Boltzmann equation in PET-MAD, on a structure that the potential relaxed and DFT didn't gives CaMg2F6 (P-31m) (temperature: 300) a MLIP-BTE ⟨κ_lat⟩ at 300 K of 8.29 W/(m·K), a MLIP-BTE lattice thermal conductivity κ_L in the best-conducting direction at 300 K of 9.25 W/(m·K), a smallest eigenvalue of κ_lat (ML potential, phonon BTE, T = 300 K) of 6.38 W/(m·K), a ratio of maximum to minimum directional lattice thermal conductivity at 300 K from the Boltzmann transport equation with a machine learning interatomic potential of 1.45, an average isotopically pure lattice thermal conductivity at 300 K (BTE, machine-learning potential) of 8.35 W/(m·K) and an avg. phonon linewidth/frequency (300 K, BTE, ML potential) of 1.58 %.